First-principles data

| compound | space group | system | theory | remark | result |
|---|---|---|---|---|---|
| monoclinic hafnium dioxide | No. 14 | (Sc_Hf–Cu_i) defect complex, net spin 1 μB at charge +1 and 0 μB at charge 0 | HSE06 | such values missed their lab check | luminescence band width at 0 K for capture of an electron by the defect with charge +1 0.45 eV |
| bimolecular gas-phase insertion step SiHCl + WF6 → W(SiHClF)F5 | - | - | CCSD(T)//ωB97X-D3(BJ) | the same calculation in ωB97M-V missed its lab check on activation energies; its basis overbinds saddles with such heavy atoms, so the barrier is probably too low | activation enthalpy at 298 K relative to the separated reactants on the singlet surface 31.2 kJ mol⁻¹ |
| solid AlCe(OtBu)7 | - | molecular crystal, space group R3, 1 formula unit per primitive cell | r2SCAN+rVV10//rev-vdW-DF2 | the same calculation in rev-vdW-DF2 missed its lab check on differences between like compounds | magnitude of the static lattice energy (vibrations neglected) 154.1 kJ mol⁻¹; latent heat of sublimation at 298 K 151.7 kJ mol⁻¹ |
| rhodium interstitial in amorphous AlN | - | charge +1, Fermi level at mid-gap, mean over cells' lowest sites | r2SCAN | not checked against measurements; a learned potential made the glass; the glass settled further in some cells | solution energy with respect to elemental bulk Rh 2.09 eV; solution energy referenced to the isolated Rh atom -3.32 eV |
| AlN | F-43m | C on Al's site at the intrinsic stacking fault on (111), charge +1, relative to its site in the bulk on the polar fault's lower-energy side | r2SCAN (VASP) | not checked against measurements; uncertain by about 0.02 eV from the potential step across the fault | site energy ΔE in a hexagonal (h) stacking environment, 0.3 Å from the centre of the planar defect towards the cation-terminated face 0.153 eV; relative defect energy ΔE at a hexagonal (h) site 2.2 Å from the fault mid-plane towards the anion-polar face 0.388 eV; segregation energy in a cubic-stacked layer 2.8 Å from the fault centre towards the cation face 0.010 eV; relative defect energy ΔE at a cubic (k) site 4.7 Å from the fault mid-plane towards the anion-polar face 0.501 eV; relative defect energy ΔE at a cubic (k) site 12.3 Å from the fault mid-plane towards the anion-polar face 0.512 eV |
| cubic yttrium(III) oxide | No. 206 | (Si_Y–H_i) defect complex, charge 0, on the Y site with 6 O at 2.28 Å, atom: O with 1 Si at 1.68 Å and 3 Y at 2.40 to 2.55 Å, 1.7 Å from the defect | r2SCAN | - | O Bader charge q (ground state) -1.59 e; O Bader charge variation ΔQ with respect to the perfect lattice -0.12 e |
| OH-terminated amorphous SiO2 (4.1 OH nm⁻²) | - | band of the Si-O stretch of OH bonded to Si (the lower in wavenumber of 2 such; one mode per cell) at the reacting site after the step O-H* + O-MoOCl3* → (O)2MoOCl2* + HCl (earlier: MoOCl4 binds at O-H and loses Cl as HCl), 1.5 nm² cell | PBEsol | one small patch, and a learned potential made the glass; another conformer than in r2SCAN+rVV10; the product may have lower forms | mean bond distance of the stretching bonds 1.636 Å |
| amorphous In-Zn mixed oxide with a molar In-to-Zn ratio of 2:1 | - | O atom (bonded to 3 In and 1 Zn; 2.74 Å from the defect) at an O vacancy holding two H (charge 0; as two H on metals; the missing O was bonded to 3 In and 1 Zn; nearest metals In at 2.0 Å, In at 2.1 Å, In at 2.4 Å, Zn at 2.7 Å and In at 3.3 Å) | HSE06 on r2SCAN geometries | such values missed their lab check; a learned potential made the glass | ¹⁷O quadrupolar coupling constant C_Q 2.16 MHz |